Relaxed structures from a DFT study of Ga on Hf's site near the interface of amorphous HfO2 on amorphous InGaZn4O7

They can include metastable forms and reference structures, such as a clean host or a free molecule. Learned potentials proposed many of the starting structures, and made any amorphous part.

A periodic cell (Ga11Hf40In11O157Zn44), relaxed in r2SCAN:
263
Lattice="11 0 0 0 11 0 0 0 26.5684" pbc="T T T"
O 4.349 8.642 0.137
O 10.961 7.144 0.552
O 2.889 6.541 0.732
In 1.634 2.4 0.908
O 6.746 8.98 0.877
O 9.688 9.472 0.908
Zn 7.333 7.129 1.115
O 6.169 5.563 1.291
O 1.903 10.003 1.346
O 1.327 4.376 1.414
Zn 0.133 10.63 1.421
Zn 5.901 1.738 1.54
O 5.138 10.977 1.49
Zn 2.881 8.385 1.567
In 7.967 10.508 1.574
O 10.899 1.511 1.976
Zn 4.438 6.007 2.001
Zn 3.343 0.025 2.225
Zn 10.132 7.866 2.202
O 7.812 1.444 2.292
O 5.345 3.28 2.46
Zn 5.568 9.112 2.538
O 2.659 1.802 2.597
O 8.913 4.118 2.608
Ga 9.329 2.356 2.736
Zn 6.926 4.342 2.665
O 8.39 7.236 2.772
O 4.263 7.787 2.883
Zn 1.464 5.141 3.186
O 3.448 5.404 3.587
O 0.115 6.5 3.587
O 7.061 9.955 3.557
Zn 0.983 1.853 3.772
In 3.772 3.232 3.796
O 10.305 9.185 3.842
O 4.029 10.519 4.021
In 9.038 5.69 4.106
Zn 5.819 0.223 4.406
O 1.71 3.554 4.418
O 9.987 1.88 4.47
O 2.199 8.349 4.494
Zn 8.225 8.723 4.5
O 7.085 4.862 4.571
Ga 3.598 6.999 4.65
Ga 0.419 7.942 4.729
Zn 10.168 10.935 4.717
O 5.091 2.05 4.994
O 1.274 0.268 5.091
Ga 2.747 10.004 5.176
Zn 6.441 3.342 5.493
O 8.295 7.184 5.64
O 5.08 7.368 5.675
O 10.073 4.96 5.834
Zn 1.069 4.7 5.91
Zn 9.6 3.063 6.099
Zn 6.542 6.123 6.079
O 8.901 10.334 6.056
O 2.432 6.11 6.208
O 6.025 10.836 6.386
O 0.123 7.927 6.538
Ga 1.199 1.34 6.644
O 7.815 2.396 6.711
Zn 5.387 8.967 6.703
Zn 4.703 1.326 6.754
O 5.364 4.479 6.85
Ga 7.725 0.483 6.903
O 0.489 2.998 6.915
O 3.298 9.433 6.877
In 9.487 6.564 7.303
Zn 10.244 9.559 7.341
O 2.878 1.09 7.362
Zn 3.727 5.283 7.466
Zn 2.017 7.673 7.53
O 0.066 0.328 7.698
O 7.653 5.512 7.922
O 6.372 8.327 8.303
In 6.611 3.637 8.4
Ga 2.693 10.45 8.45
O 5.234 2.014 8.51
O 7.739 0.267 8.724
Zn 0.659 3.878 8.709
O 10.702 5.562 8.725
O 9.422 8.39 8.718
O 3.483 6.893 8.824
O 1.458 9.103 8.822
O 2.621 4.147 8.858
Zn 3.332 2.364 9.197
Ga 0.259 0.934 9.44
Zn 4.649 8.348 9.37
Zn 5.801 0.509 9.558
In 6.744 6.444 9.551
O 4.232 10.247 9.568
O 2.071 0.782 9.803
In 7.721 9.333 9.751
O 10.736 2.609 9.87
O 5.344 4.902 10.022
In 10.925 8.93 10.268
Zn 8.291 1.386 10.383
O 7.37 3.132 10.418
In 3.289 5.495 10.428
O 10.138 10.886 10.398
Ga 10.288 5.898 10.455
O 6.072 8.007 10.803
O 8.431 6.127 10.861
O 4.024 2.155 11.07
O 0.539 7.111 11.07
O 6.945 10.998 11.083
Zn 5.564 3.372 11.346
In 3.384 0.034 11.483
O 8.933 8.867 11.479
Zn 8.412 4.281 11.628
Zn 10.795 2.639 11.826
O 10.411 4.567 11.76
O 1.648 9.834 11.911
O 2.261 4.625 12.106
O 3.724 6.888 12.108
Zn 2.097 7.974 12.067
Zn 9.331 10.646 12.197
O 9.085 1.639 12.273
Zn 2.716 2.697 12.454
Zn 8.261 7.38 12.491
Ga 5.178 7.988 12.455
O 4.708 9.764 12.569
Zn 6.357 10.82 12.911
Zn 0.593 5.529 13.03
O 0.977 1.836 13.166
O 5.138 4.048 13.165
O 6.488 7.084 13.418
O 3.721 0.987 13.474
Zn 1.033 10.85 13.529
O 8.177 4.159 13.582
Zn 3.501 5.202 13.59
O 1.37 7.263 13.717
O 6.523 1.645 13.769
Ga 8.242 2.314 13.806
O 10.193 10.05 13.838
O 9.503 6.726 13.862
Zn 6.46 5.129 13.987
Zn 10.697 8.193 14.251
O 7.123 9.634 14.286
O 2.964 3.268 14.43
Zn 4.043 10.363 14.621
Hf 4.811 2.305 14.677
O 10.973 4.392 14.678
O 4.452 8.381 14.805
O 2.058 10.03 15.017
O 9.253 1.549 15.135
Hf 1.14 2.837 15.081
Hf 9.259 5.324 15.311
Hf 8.72 10.394 15.331
O 3.089 5.923 15.406
Hf 2.515 7.859 15.36
Hf 6.478 7.92 15.475
O 7.239 5.966 15.621
O 4.767 0.771 16.046
O 5.15 3.866 16.004
O 0.585 7.962 16.091
O 8.435 8.406 16.086
O 8.219 3.821 16.243
O 0.742 1.333 16.276
O 7.552 0.47 16.589
O 10.229 10.073 16.58
O 1.947 3.553 16.861
O 5.276 6.516 17.017
O 5.872 9.099 17.027
Hf 1.263 10.393 16.977
Hf 3.486 4.856 17.105
O 9.779 6.066 17.123
Hf 8.795 2.094 17.165
O 2.834 8.786 17.206
Hf 6.61 4.707 17.356
Hf 10.043 8.085 17.375
Hf 5.832 0.077 17.667
O 10.261 3.531 18.045
Hf 4.441 7.952 18.157
O 2.053 0.637 18.31
O 7.233 2.783 18.26
O 10.085 1.028 18.374
Hf 0.962 2.292 18.361
O 4.896 4.244 18.502
O 2.999 6.28 18.488
O 0.295 9.361 18.594
O 7.659 5.828 18.75
O 8.746 8.603 18.929
O 4.698 9.872 18.976
O 7.402 0.173 19.055
Hf 9.572 5.125 19.142
O 5.083 1.468 19.228
O 2.259 3.746 19.327
O 0.296 6.786 19.347
Hf 9.284 10.573 19.558
O 5.56 7.394 19.84
Hf 4.151 3.201 20.065
Hf 7.146 1.944 20.234
Hf 1.806 5.568 20.194
O 8.593 3.602 20.312
Hf 7.623 7.61 20.263
Hf 0.968 8.642 20.328
O 0.575 1.978 20.472
O 2.373 10.14 20.596
Hf 4.307 10.929 20.574
O 10.892 4.652 20.725
O 8.893 1.069 20.864
O 2.578 7.484 20.95
O 8.908 6.321 20.963
O 10.811 10.26 21.001
O 3.242 1.631 21.121
O 5.885 3.355 21.107
O 3.576 4.926 21.245
O 8.323 9.469 21.308
O 6.11 0.483 21.431
Hf 9.947 2.696 21.465
Hf 1.488 0.595 21.681
Hf 4.689 7.334 21.687
O 4.687 9.375 21.919
O 10.91 7.803 21.971
O 6.705 7.93 22.157
O 1.381 5.672 22.44
Hf 10.174 5.839 22.484
O 7.911 2.526 22.723
O 5.779 5.845 22.659
Hf 6.635 9.992 22.657
O 10.868 1.143 22.944
Hf 6.587 4.032 22.931
Hf 9.917 9.792 22.878
O 1.228 9.63 22.989
O 10.348 3.849 23.12
Hf 3.116 4.721 23.269
Hf 1.57 7.611 23.309
O 2.621 0.567 23.448
O 3.571 7.017 23.393
O 8.319 5.439 23.521
O 4.736 3.458 23.615
O 8.295 10.856 23.57
O 2.143 3.076 23.776
O 8.884 8.232 23.781
Hf 7.097 7.085 24.124
O 5.702 0.646 24.173
Hf 3.917 1.742 24.485
Hf 0.227 2.506 24.47
O 0.03 6.788 24.459
O 6.11 8.92 24.487
Hf 7.682 1.466 24.627
O 10.692 9.824 24.905
Hf 1.78 10.406 24.919
O 7.108 3.55 25.025
Zn 9.016 4.214 25.035
O 2.528 5.536 25.04
O 2.213 8.427 25.094
O 9.423 2.107 25.258
O 5.582 6.169 25.263
Hf 3.853 7.151 25.551
O 3.634 0.024 25.673
O 10.914 4.186 25.693
Hf 9.868 8.126 25.67
O 1.131 1.22 25.813
O 8.207 6.993 25.912
Hf 5.496 10.201 26.056
O 3.445 2.843 26.202
O 7.176 0.456 26.333
O 4.911 2.643 26.321
Zn 5.903 4.461 26.266
Hf 1.072 5.642 26.454

A periodic cell (Ga23Hf79In22O314Zn88, charge +2, net moment 1 μB), relaxed in HSE06:
526
Lattice="11 11 0 -11 11 0 0 0 26.5684" pbc="T T T"
O -6.637 8.65 0.031
O 4.413 8.602 0.14
O -0.047 7.076 0.569
O 2.944 17.476 0.59
O -0.019 18.115 0.586
O 2.959 6.507 0.686
In 1.207 2.618 0.79
In 1.514 13.54 0.802
O -4.252 8.981 0.854
O -1.268 9.478 0.88
Zn 0.074 21.829 0.905
O 6.754 8.966 0.972
Zn 0.145 10.808 1.047
O -1.318 20.482 0.976
Zn -3.666 7.103 1.093
O -9.151 10.043 1.052
Zn -3.618 18.143 1.171
O -4.862 5.566 1.307
Zn -8.183 8.403 1.323
O 1.892 9.986 1.327
O 1.304 15.486 1.421
O -4.809 16.581 1.377
O 1.304 4.544 1.519
Zn 2.879 8.384 1.472
O -5.906 10.96 1.479
O 5.173 10.973 1.52
Zn -4.874 12.602 1.542
Zn 5.856 12.8 1.466
In -2.991 10.415 1.592
In 7.959 10.497 1.657
O -0.252 1.544 1.941
Zn 4.386 17.052 1.949
Zn 4.428 6.057 2.003
Zn -7.767 11.133 1.995
O -0.096 12.596 2.003
Zn 3.319 11.077 2.125
Zn -0.826 7.88 2.194
Zn -0.824 18.909 2.236
O 7.74 12.425 2.346
O -8.498 12.906 2.341
Zn -5.532 9.148 2.442
O -3.076 12.302 2.401
O 2.649 12.884 2.432
O -5.602 14.138 2.365
Zn 5.506 9.152 2.568
O 5.388 14.265 2.593
O -2.123 4.124 2.669
Zn -4.103 4.408 2.701
O -2.139 15.08 2.691
Zn -4.121 15.305 2.725
Ga -1.769 2.355 2.773
O -2.586 7.244 2.77
O -6.876 7.852 2.798
Ga -1.641 13.346 2.788
O -2.563 18.233 2.827
O 4.2 7.806 2.91
Zn 1.462 16.175 3.176
Zn 1.495 5.191 3.266
O -4.033 9.899 3.545
O 3.507 5.368 3.608
O 7.028 9.941 3.621
In -7.267 14.159 3.6
O 3.44 16.442 3.582
Zn 0.95 1.858 3.677
O 0.105 6.512 3.673
Zn 1.026 12.834 3.7
In 3.733 14.236 3.734
O 0.102 17.486 3.676
O -0.756 9.174 3.916
O -7.135 10.658 3.917
O 3.969 10.575 3.985
O -0.744 20.157 3.957
In -1.966 5.704 4.122
In -1.986 16.676 4.137
O 1.746 3.504 4.414
Zn -2.819 8.68 4.439
Zn -5.309 11.156 4.389
Zn 5.757 11.229 4.423
O 1.728 14.537 4.404
O -1.038 1.886 4.472
Zn 8.213 8.682 4.492
O -0.99 12.881 4.516
O -3.914 4.885 4.622
O 2.171 8.352 4.578
O -3.954 15.865 4.604
Ga 3.571 18.061 4.583
O 2.154 19.373 4.562
Ga 3.583 7.001 4.655
Zn -0.864 10.945 4.723
Zn 10.14 10.943 4.737
Ga 0.386 7.961 4.785
Ga 0.388 18.924 4.804
O -5.991 13.097 4.956
O 5.004 13.086 5.038
Ga -8.301 10.055 5.138
O -9.764 11.324 5.069
O 1.285 11.303 5.08
Ga 2.736 10.023 5.166
Zn -4.647 14.361 5.528
Zn 6.362 14.372 5.497
O -5.968 7.421 5.637
O -2.73 7.19 5.663
O 5.032 7.385 5.717
O -2.74 18.166 5.687
O -0.957 4.958 5.848
Zn 1.051 4.662 5.892
Zn 1.036 15.684 5.885
O -0.974 15.945 5.86
Zn -1.444 3.063 6.093
Zn -4.505 6.167 6.058
O -2.151 10.409 6.071
O 8.87 10.412 6.099
Zn -1.43 14.044 6.115
Zn -4.498 17.144 6.087
O 2.389 6.088 6.188
O 2.366 17.099 6.208
O 5.976 10.848 6.406
O -5.047 10.86 6.363
Ga 1.18 1.358 6.631
O 0.079 7.944 6.589
Ga 1.187 12.343 6.637
O 0.07 18.925 6.602
Zn -6.348 12.367 6.726
O -3.241 13.414 6.72
O 7.763 13.419 6.721
Zn -5.721 8.962 6.811
Zn 5.303 8.959 6.834
Zn 4.667 12.334 6.78
O 0.458 3.001 6.915
O -7.742 9.524 6.853
O 3.265 9.497 6.889
Ga -3.361 11.505 6.914
Ga 7.658 11.509 6.94
O 0.482 13.997 6.916
O -5.647 15.51 6.9
O 5.353 15.534 6.883
In -1.548 6.562 7.314
Zn -0.861 9.581 7.333
In -1.553 17.556 7.332
O -8.152 12.14 7.369
O 2.85 12.123 7.395
Zn -0.839 20.575 7.353
Zn 3.706 5.335 7.466
Zn 1.997 7.698 7.548
Zn 3.696 16.335 7.453
Zn 1.981 18.675 7.554
O 0.097 0.307 7.69
O 0.081 11.307 7.685
O -3.371 5.539 7.991
O -3.38 16.532 8.004
O -4.748 8.341 8.398
O 6.263 8.342 8.429
In 6.565 14.698 8.434
Ga -8.331 10.476 8.464
Ga 2.671 10.472 8.49
O -5.779 13.048 8.486
O 5.231 13.056 8.514
In -4.441 14.691 8.454
Zn 0.631 3.905 8.711
O -0.32 5.596 8.726
O -1.665 8.409 8.714
O -3.338 11.261 8.722
O 7.68 11.27 8.747
Zn 0.638 14.9 8.71
O -0.319 16.587 8.73
O -1.653 19.407 8.731
O 3.472 6.896 8.763
O 3.475 17.898 8.761
O 2.593 4.175 8.91
O 1.454 9.118 8.866
O 2.597 15.174 8.912
O 1.456 20.117 8.85
Zn -7.688 13.384 9.203
Zn 3.309 13.383 9.213
Ga 0.254 0.94 9.422
Ga 0.247 11.938 9.419
In -4.251 6.505 9.601
Zn -6.444 8.319 9.647
O -6.816 10.258 9.612
O 4.189 10.262 9.632
Zn -5.264 11.538 9.571
Zn 5.744 11.543 9.597
In -4.254 17.506 9.616
Zn 4.556 8.318 9.671
O -0.312 2.607 9.807
In -3.337 9.369 9.811
In 7.676 9.369 9.828
O -8.944 11.812 9.798
O 2.046 11.814 9.813
O -0.32 13.605 9.803
O 5.358 15.953 10.048
O -5.646 15.95 10.061
In -0.144 8.947 10.218
In -0.123 19.951 10.233
In 3.298 5.565 10.423
O -0.9 10.905 10.353
O 10.117 10.906 10.365
Zn -2.739 12.368 10.416
Zn 8.264 12.379 10.424
O -3.641 14.14 10.412
O 7.366 14.151 10.408
In 3.302 16.565 10.417
Ga -0.713 5.942 10.46
Ga -0.71 16.942 10.463
O -2.554 6.125 10.871
O -4.788 8.053 10.906
O 6.223 8.053 10.931
O -2.551 17.121 10.873
O -6.952 13.152 11.05
O 0.496 7.181 11.054
O -4.101 11.035 11.076
O 6.911 11.036 11.093
O 4.054 13.152 11.053
O 0.508 18.174 11.051
Zn -5.443 14.387 11.376
Zn 5.564 14.393 11.363
O -2.043 8.9 11.473
In -7.653 11.042 11.532
In 3.348 11.047 11.545
O -2.028 19.9 11.486
Zn -2.546 4.285 11.623
O -7.271 7.323 11.589
O 3.729 7.341 11.574
Zn -2.543 15.278 11.617
O -0.52 4.584 11.71
O -0.52 15.58 11.709
Zn -0.225 2.643 11.761
Zn -0.227 13.638 11.757
O -9.399 9.938 11.98
O 1.603 9.946 11.989
Zn 2.016 8.074 12.091
Zn 2.023 19.067 12.099
O 2.435 4.742 12.168
Zn -1.524 10.643 12.226
Zn 9.481 10.648 12.234
O 2.435 15.741 12.162
O -1.906 12.617 12.285
O 9.099 12.622 12.291
Zn -8.248 13.733 12.424
Zn 2.759 13.739 12.421
Zn -2.713 7.415 12.511
Zn -2.718 18.414 12.51
Ga -5.826 8.02 12.559
Ga 5.169 8.023 12.574
O -6.255 9.817 12.613
O 4.747 9.823 12.627
Zn -4.587 10.823 12.933
Zn 6.422 10.822 12.944
O 1.029 1.91 12.996
O 1.036 12.918 12.989
Zn 0.62 5.478 13.06
Zn 0.618 16.478 13.059
O -5.842 15.011 13.215
O 5.17 15.014 13.206
O -4.479 7.03 13.399
O 6.523 7.027 13.404
O -7.27 11.994 13.464
O 3.739 12.006 13.467
O -2.787 15.115 13.546
O -2.779 4.123 13.555
O 1.457 7.171 13.713
Zn -9.928 10.904 13.716
Zn 1.065 10.907 13.713
O 1.447 18.171 13.718
Zn 3.504 5 13.833
O -4.438 12.628 13.815
O 6.58 12.63 13.823
Zn 3.517 16.011 13.81
O -1.459 6.7 13.876
O -0.785 9.996 13.88
Ga -2.714 13.287 13.851
Ga 8.3 13.296 13.858
Zn -4.475 16.101 13.946
O -1.461 17.691 13.872
O -0.784 21.002 13.893
Zn -4.47 5.103 13.955
Zn -0.233 8.139 14.277
O -3.828 9.586 14.275
O 7.176 9.587 14.284
Zn -0.245 19.136 14.28
O 2.943 3.185 14.454
O 2.96 14.197 14.458
O -0.038 4.324 14.645
O 4.504 8.141 14.631
O -6.5 8.156 14.643
Zn -6.917 10.287 14.581
Zn 4.086 10.296 14.582
O -0.039 15.314 14.637
Hf -6.181 13.227 14.707
Hf 4.836 13.235 14.701
O -8.785 9.763 14.934
O 2.223 9.765 14.931
Hf 1.109 2.704 15.018
Hf 1.125 13.711 15.008
O -1.689 12.538 15.178
O 9.334 12.56 15.188
Hf -1.702 5.293 15.337
Hf -1.712 16.275 15.325
Hf 2.579 7.731 15.395
Hf -2.256 10.332 15.365
Hf 8.748 10.333 15.375
Hf 2.571 18.735 15.396
Hf -4.489 7.849 15.494
Hf 6.516 7.842 15.493
O 3.066 16.772 15.53
O 3.048 5.766 15.553
O -3.724 5.909 15.605
O -10.032 11.864 15.626
O 0.961 11.871 15.61
O -3.728 16.898 15.599
O -6.219 11.677 16.026
O 4.789 11.683 16.021
O 0.636 7.961 16.11
O -2.541 8.361 16.117
O -5.937 14.773 16.077
O 5.096 14.782 16.071
O 0.625 18.962 16.112
O -2.536 19.355 16.113
O -2.783 3.794 16.245
O -2.798 14.773 16.23
O -0.755 10.01 16.62
O -3.451 11.453 16.56
O 7.561 11.471 16.562
O -0.765 21.013 16.646
O 1.821 3.295 16.844
O 1.823 14.309 16.839
Hf -9.699 10.265 16.877
Hf 1.309 10.263 16.856
O -5.605 6.545 17.017
O 5.402 6.552 17.015
O -5.157 9.088 16.974
O 5.85 9.096 16.961
O -1.169 6.039 17.139
O -1.18 17.022 17.122
Hf 3.368 4.619 17.223
O -8.11 8.711 17.199
O 2.908 8.708 17.195
Hf -2.251 13.069 17.2
Hf 8.766 13.086 17.207
Hf 3.384 15.617 17.192
Hf -4.396 4.714 17.369
Hf -0.916 8.049 17.429
Hf -4.404 15.701 17.358
Hf -0.921 19.029 17.432
Hf -5.147 11.043 17.668
Hf 5.86 11.046 17.659
O -0.732 3.512 18.063
O -9.079 11.664 18.128
O 1.948 11.667 18.081
O -0.75 14.488 18.055
Hf -6.515 7.9 18.175
Hf 4.501 7.901 18.177
O -0.859 1.036 18.337
O -0.866 12.013 18.314
O -3.757 13.811 18.308
O 7.249 13.822 18.307
O 3.009 17.196 18.419
Hf 0.905 2.287 18.541
O 3.041 6.221 18.462
Hf 0.905 13.26 18.514
O -6.092 15.237 18.537
O 4.909 15.238 18.534
O 0.344 9.348 18.622
O 0.328 20.331 18.634
O -3.314 16.772 18.742
O -3.3 5.805 18.771
O -2.224 8.619 18.941
O -2.236 19.614 18.938
O -6.273 9.847 18.966
O 4.756 9.842 18.973
O -3.518 11.21 19.027
O 7.484 11.22 19.026
O 2.341 3.782 19.206
Hf -1.413 5.09 19.205
O -5.902 12.439 19.223
O 5.099 12.445 19.211
O 2.336 14.745 19.225
Hf -1.444 16.064 19.179
O 0.355 6.808 19.39
O 0.306 17.773 19.355
Hf -1.644 10.57 19.581
Hf 9.349 10.569 19.58
O -5.379 7.378 19.837
O 5.635 7.409 19.868
Hf -6.799 14.179 20.104
Hf 4.195 14.17 20.097
Hf 1.844 16.597 20.131
Hf 1.869 5.619 20.171
Hf -3.333 7.603 20.275
Hf -3.799 12.934 20.272
Hf 7.221 12.946 20.264
Hf -3.328 18.645 20.31
O -2.333 3.592 20.356
Hf 1.067 8.714 20.36
O -2.352 14.564 20.387
Hf 1.019 19.653 20.363
O 0.625 12.911 20.508
O 0.629 2.01 20.57
O -8.603 10.167 20.631
O 2.415 10.247 20.605
Hf -6.655 10.91 20.57
Hf 4.374 10.923 20.569
O -0.072 15.601 20.732
O -0.048 4.646 20.771
O 2.705 7.496 20.844
O 2.684 18.472 20.765
O -2.043 12.071 20.872
O 8.977 12.085 20.864
O -1.999 6.354 20.958
O -2.057 17.311 20.952
O -0.13 21.288 21.047
O -0.127 10.256 21.054
O 5.919 14.337 21.109
O -5.072 14.361 21.116
O -7.712 12.621 21.157
O 3.348 12.607 21.189
O 3.527 4.809 21.277
O -2.646 9.477 21.312
O 8.381 9.483 21.312
O 3.549 15.876 21.263
O -4.854 11.488 21.433
O 6.181 11.499 21.435
Hf -1.028 2.708 21.61
Hf -0.97 13.673 21.558
Hf -6.291 7.31 21.684
Hf 4.731 7.387 21.717
Hf -9.474 11.597 21.786
O -6.222 9.368 21.851
O 4.754 9.425 21.937
Hf 1.595 11.673 21.868
O -0.062 18.829 22.01
O 0.011 7.884 22.064
O -4.255 7.9 22.153
O 6.756 7.971 22.187
O 1.434 5.759 22.44
O 1.379 16.786 22.352
Hf -0.753 5.872 22.502
Hf -0.797 16.816 22.46
O 5.792 5.87 22.634
Hf -4.34 9.966 22.646
O -5.224 5.825 22.67
Hf 6.678 10.033 22.7
O 7.96 13.566 22.723
O -3.131 13.499 22.766
Hf -1.066 9.81 22.881
O 1.641 14.055 22.852
Hf -1.021 20.805 22.925
O -0.074 1.155 23.019
O 1.58 9.682 23.044
O -0.182 12.053 22.959
Hf 6.494 14.991 22.964
Hf -4.428 15.054 22.954
O 1.213 20.609 23.092
O -0.559 3.903 23.235
O -0.721 14.866 23.2
Hf 2.853 15.477 23.163
Hf 2.972 4.555 23.253
O 3.619 7.208 23.413
Hf 1.615 7.662 23.407
O 3.61 18.356 23.376
Hf 1.558 18.587 23.416
O -2.674 5.433 23.471
O -8.257 11.383 23.455
O -2.703 16.447 23.511
O -2.696 10.791 23.633
O 8.351 10.886 23.573
O -6.286 14.448 23.603
O 4.581 14.391 23.586
O 2.12 2.866 23.697
O -2.066 8.154 23.757
O 2.383 11.904 23.814
O -2.078 19.256 23.825
Hf -3.862 7.05 24.103
Hf -3.832 18.099 24.114
O -5.25 11.587 24.168
O 5.787 11.622 24.255
Hf -7.031 12.636 24.358
Ga 0.286 2.418 24.488
O 0.069 6.656 24.521
O -4.846 8.904 24.478
O 6.141 8.914 24.51
Hf 0.507 13.391 24.489
O -0.016 17.72 24.507
Hf -3.223 12.472 24.624
Zn -1.969 4.056 24.726
Hf 7.759 12.451 24.693
O -0.219 9.658 24.805
O 2.458 16.672 24.787
Hf 4.082 12.819 24.864
O 7.06 14.497 24.95
Zn -1.849 15.097 24.911
O 2.666 5.509 24.987
Hf -9.189 10.37 25.03
O -0.305 20.828 25.002
Hf 1.855 10.372 25.058
O -3.862 14.529 25.065
O -1.493 2.224 25.227
O -1.464 13.059 25.157
O 2.113 19.372 25.235
O -5.381 6.117 25.259
O 5.675 6.173 25.256
O 2.166 8.327 25.254
Hf -7.08 7.135 25.43
Hf 3.946 7.145 25.497
O 2.39 13.934 25.476
Hf -1.097 8.038 25.65
O -7.308 11.114 25.717
O 0.001 15.085 25.709
Hf -1.117 19.11 25.718
O 1.034 1.132 25.85
O 0.476 3.87 25.777
O 3.707 10.975 25.752
O -2.791 6.997 25.915
Hf -5.461 10.203 26.018
O -2.79 18.026 25.957
Hf 5.601 10.153 26.099
O 0.85 11.891 26.05
O -7.479 13.861 26.139
O -6.18 13.738 26.214
O 7.337 11.345 26.343
Zn 5.865 15.38 26.28
Zn -4.813 15.611 26.298
Hf 1.185 5.658 26.418
O -3.869 11.574 26.426
O 5.027 13.593 26.419
Hf 1.091 16.651 26.353
